DFT results

[HSE06@PBE] Al2 C1 S1 [#156], (11-20) face, 3.4 Å thin film: calculated band gap = 2.73 eV
[PET-OMAD-S+D3(BJ) (machine-learned potential)] SC16 GaAs, (110) face, 9.7 Å thin film: surface energy = 1.05 J m⁻²; vs observed: GaAs (F-43m): surface energy = 0.76 J/m² (single crystal, (110) face, double cantilever beam)
[PET-MAD-S 1.6 (machine-learned potential)] Cu1 Pt1 [#187], (11-20) face, 6.8 Å thin film: surface energy = 2.04 J m⁻²
[r²SCAN+rVV10] Ge1 Se4 Sn1 [#12], nanosheet, 2-layer stack: electron affinity (EA) = 5.68 eV
[MACE-MPA-0 (machine-learned potential)] rhombohedral K2Sn2O3 [R-3m]: ω_max(Γ) of the simulation cell = 606.4 cm^-1
[r²SCAN] antifluorite Li2S [#225], (110) face, 10.1 Å thin film: electron affinity (EA) = 1.68 eV
[LDA] 4H-SnS2 [#186], nanosheet, 2-layer stack: electron affinity (EA) = 5.58 eV; vs observed: SnS2 (P-3m1): electron affinity = 4.16 eV (single crystal, 300 K, slight surface contamination, possible band bending, XPS and IPES)
[r²SCAN] InGaSe3 [R3c], (11-20) surface, 3.4 Å film (remark: doubtful: it includes the strain energy of another functional's geometry): surface energy = 0.42 J m⁻²
[r²SCAN] Nb1 O8 V2 W1 [#44]: electronic density of states near the Fermi level (within about 0.4 eV) = 0.278 states/eV per atom, spin polarization near the Fermi level = 66.59 %, maximum local spin moment = 1.502 μ_B
[GGA-PBE] O1 Si1 Zr1 [#129], neutral vacant zirconium site, 24-atom simulation cell: electronic density of states near the Fermi level (within about 0.4 eV) = 0.173 states/eV per atom
[SevenNet-0 (machine-learned potential)] Hf1 Sb2 Sr1 [#166], germanium substituting for antimony, 1/14 substitution: substitution energy E_sub = 0.50 eV
[PW91] Co1 Pt2 Si6 [#71]: electronic density of states near the Fermi level (within about 0.4 eV) = 0.195 states/eV per atom
[LDA] Mo [#229], substitutional tungsten impurity, 1/32 substitution: substitution energy E_sub = -0.01 eV
[PBE+D3(BJ)] Se1 Te1 Zr1 [#156], neutral selenium self-interstitial, 27-atom simulation cell: maximum displacement of a host atom from its unrelaxed position = 0.436 Å
[GGA-PBE] Ga1 In1 O6 Sc2 [#164], neutral gallium on the scandium site, 30-atom supercell, referenced to the pure elements (remark: doubtful: it includes the strain energy of another functional's geometry): ΔEf = 3.71 eV
[GGA-PBEsol] C2 Si1 [#156], (11-20) face, 7.3 Å thin film: WF = 4.88 eV
[AM05] Pb3 Se1 Te2 [#139], (110) face, 12.7 Å thin film (remark: doubtful: it includes the strain energy of another functional's geometry): surface energy = 0.17 J m⁻²
[GW (G₀W₀@PBE)] O6 Sr2 Ti1 Zr1 [#225]: calculated band gap = 3.99 eV
[PET-MAD-S 1.6 (machine-learned potential)] Al2 As2 In3 P3 [#8]: cell volume per atom = 24.5 Å³/atom
[GGA-PBE] Ga2 O3 [#2], neutral vacant gallium site (4-fold site), 30-atom cell, Ga-rich growth conditions: ΔEf = 8.99 eV
[MACE-MPA-0 (machine-learned potential)] O5 Ta2 [#59], (010) face, 6.5 Å thin film: surface energy = 0.70 J m⁻²
[LDA] CoRuPt2Ni4Si8 [Cm] (remark: doubtful: it includes the strain energy of another functional's geometry): heat of formation = -0.62 eV/atom
[EAM (force field)] Fe5 Ni2 [#12]: lowest zone-center optical phonon frequency (negative if imaginary) = 106.2 cm^-1
[GGA-PBEsol] Ge2 Mn6 Si2 Sn2 Y1 [#191]: magnetic moment = 0.89 μB per atom
[r²SCAN] Ca3 H2 I4 [#139]: heat of formation = -1.36 eV/atom
[GGA-PBEsol] Rb4HCl3 [P4/mmm], (110) surface, 16.1 Å film: ionization potential (IP) = 3.91 eV
[GGA-PBEsol] Ag1 Au4 Y1 [#216], indium substituting for gold, 1/16 substitution: electronic density of states near the Fermi level (within about 0.4 eV) = 0.451 states/eV per atom
[GGA-PBE] C1 Ge1 Si1 Sn1 [#160]: heat of formation = 0.40 eV/atom
[GGA-PBEsol] Se3 Te2 Zn5 [#44] (remark: without LO-TO splitting): highest-frequency Γ mode without LO–TO splitting = 228 cm^-1
[r²SCAN+D4] C [Fd-3m], neutral H interstitial, 32-atom cell, from the pure elements (remark: doubtful: it includes the strain energy of another functional's geometry): ΔEf = 4.94 eV
[PBE+D3(BJ)] Ga3 In1 S2 Te2 [#156], neutral vacant gallium site (site 2 of 3), 32-atom simulation cell (remark: doubtful: the moment doesn't fit the electron count, so bands are partly filled on this k-mesh): total magnetization of the cell = 0.678 μ_B, maximum local spin moment = 0.049 μ_B
[r²SCAN+D3(BJ)] AgAlTe2 [Pm], Cd substituting for Ag (site 3 of 4), 12.5% Cd: electronic density of states near the Fermi level (within about 0.4 eV) = 0.438 states/eV per atom